Computed values

formula  symmetry  case  theory  result
hexagonal ordered Sn₀.₅Si₀.₅N  P-6m2, hexagonal  -  DFT-LDA  D(E) averaged from about 0.2 eV below to about 0.2 eV above EF 0.518 states/eV per atom; average vF 4.326 10⁵ m/s
hexagonal YPt₂Sn  P6₃/mmc, hexagonal  uniaxial [1-100] strain of -1.5%  DFT-LDA  D(E) averaged from about 0.2 eV below to about 0.2 eV above EF 0.441 states/eV per atom
monoclinic ordered KBr₀.₈I₀.₂  C2/m, monoclinic  -  DFT (PBEsol)  calculated Eg 3.87 eV
orthorhombic In₃AlP₂Sb₂  Amm2, orthorhombic  -  PET-OMAD-S (machine-learned potential)  ΔEf -0.13 eV/atom